First-principles data

According to transition-state theory on rev-vdW-DF2//r2SCAN+rVV10, the reaction H2S(g) → SH* + H* (dissociative adsorption) at the two atoms of one dimer (bare Si and bare Si) on otherwise hydrogen-terminated Si(001) 2x1 surface (slab model with a 2.36 nm² lateral cell) (remark: r2SCAN+rVV10 missed its lab check on barriers) has a log10(rate/s⁻¹) per free site from the gas at 1 Torr, 1000 °C of 4.5.
According to transition-state theory on HSE06-D3(BJ)//r2SCAN+rVV10, the etch step (*O)2SiF2 + H2S(g) → (*O)SiF2(SH) + *OH (H2S breaking the Si-O back bond) on α-quartz SiO2(0001) with 9.7 geminal silanols per nm² (1.44 nm² cell) (remark: r2SCAN+rVV10 missed its lab check on barriers; a higher saddle may lie on the way) has a log10(r/s⁻¹) for barrier crossing per vacant site from the gas at 1 Torr and 25 °C of -25.4, a log10(r/s⁻¹) for barrier crossing per vacant site from the gas at 1 Torr and 250 °C of -13.9, a log10(r/s⁻¹) for barrier crossing per vacant site from the gas at 1 Torr and 600 °C of -7.6, a log₁₀[k(25 °C)/s⁻¹] for reaction from the adsorbed complex of -23.0, a log₁₀[k(250 °C)/s⁻¹] for reaction from the adsorbed complex of -8.3 and a log₁₀[k(600 °C)/s⁻¹] for reaction from the adsorbed complex of -0.5.
According to transition-state theory on HSE06-D3(BJ)//r2SCAN+rVV10, the reaction SiCl2(g) + H* → SiHCl2* (insertion in a surface bond) at a surface Si atom on H/Si(001)-(2×1) with one subsurface Ge atom under the active site (slab model with a 2.36 nm² lateral cell) (remark: not checked against measurements) has a log10(rate/s⁻¹) per free site from the gas at 1 Torr, 400 °C of 2.2, a log10(rate/s⁻¹) per free site from the gas at 1 Torr, 600 °C of 2.1, a log10(rate/s⁻¹) per free site from the gas at 1 Torr, 800 °C of 2.0, a log10(rate/s⁻¹) per free site from the gas at 1 Torr, 1000 °C of 2.0, a lg(k/s⁻¹), adsorbed state → TS, at 400 °C of 6.7 and a lg(k/s⁻¹), adsorbed state → TS, at 600 °C of 8.0.
At the transition-state theory on r2SCAN+rVV10 level, the reaction N-Hf(NH2)2(NMe2)* + NH3 → N-Hf(NH2)3* + HNMe2 (co-reactant's ligand exchange; following N-H* + Hf(NMe2)4 → N-Hf(NMe2)3* + HNMe2 and then N-Hf(NMe2)3* + NH3 → N-Hf(NH2)(NMe2)2* + HNMe2 and then N-Hf(NH2)(NMe2)2* + NH3 → N-Hf(NH2)2(NMe2)* + HNMe2; the grafted Hf is bonded to one N, one NH and one NH2 of the surface) on (0001) surface of β-Si$_{3}$N$_{4}$ covered by 6.0 NH$_{2}$ and 6.0 NH per nm² (slab model with a 1.50 nm² lateral cell) (remark: this method missed its lab check on barriers; the products lie above the transition state) shows a log10(rate/s⁻¹) per free site from the gas at 1 Torr, 100 °C of 0.6, a log10(rate/s⁻¹) per free site from the gas at 1 Torr, 200 °C of 0.8, a log10(rate/s⁻¹) per free site from the gas at 1 Torr, 300 °C of 1.1, a log10(rate/s⁻¹) per free site from the gas at 1 Torr, 400 °C of 1.2, a lg(k/s⁻¹), adsorbed state → TS, at 100 °C of 3.0 and a lg(k/s⁻¹), adsorbed state → TS, at 200 °C of 5.1.
According to transition-state theory on HSE06-D3(BJ)//r2SCAN+rVV10, the reaction PH3(g) → PH2* + H* (dissociative adsorption) at the two atoms of one dimer (bare Ge and bare Ge) on clean strained-Ge (001) surface (2×1, −3.0% in-plane strain) (slab model with a 2.41 nm² lateral cell) (remark: r2SCAN+rVV10 missed its lab check on barriers) has a log10(rate/s⁻¹) per free site from the gas at 1 Torr, 300 °C of 3.0, a log10(rate/s⁻¹) per free site from the gas at 1 Torr, 400 °C of 2.9, a log10(rate/s⁻¹) per free site from the gas at 1 Torr, 500 °C of 2.8, a lg(k/s⁻¹), adsorbed state → TS, at 300 °C of 3.8, a lg(k/s⁻¹), adsorbed state → TS, at 400 °C of 5.1 and a lg(k/s⁻¹), adsorbed state → TS, at 500 °C of 6.0.